Boltzmann equation in r2SCAN+U run on pyrochlore Lu2V2O7 [Fd-3m] finished: mean fractional linewidth ⟨Γ/ω⟩ at room temperature from the r2SCAN+U phonon Boltzmann equation = 13.33 %
HSE06 hybrid DFT run on Lu2O2(CN2) [P-3m1] finished: formation energy from the elements = -2.21 eV/atom
rev-vdW-DF2 run on SeTe [P1] finished: mass per unit volume = 5.92 g/cm^3, formation energy ΔEcp relative to the most competing phases = 5 meV per atom
r2SCAN+rVV10 run on AuTe₃Y₄ [Cmmm] finished: mean free path above which phonons carry half of the heat at room temperature (Boltzmann transport, r²SCAN) = 24.4 nm, relative weight of four-phonon processes in the scattering of heat-conducting phonons at room temperature (r2SCAN Boltzmann transport) = 11.1 %